Calculated properties

- FrK2I3 (P-3m1): r²SCAN+rVV10 heat of formation -1.7 eV per atom
- MnSn2O6 (P42/mnm): r²SCAN+U T_C 20 K, MFA critical temperature T_c 29 K, Weiss temperature 29 K, spin wave (SW) bandwidth W_SW 12 meV, quadratic spin-wave dispersion coefficient 14 meV Å², exchange stiffness A 0.17 pJ/m